First-principles data

When the (010) surface of MnBiO4 in Cmmm (10.1 Å film) is calculated with r2SCAN meta-GGA, the mean distance to the nearest neighbour is 1.949 Å, the distance between the film's outermost nuclei is 8.655 Å and the shortest distance between two atoms is 1.846 Å.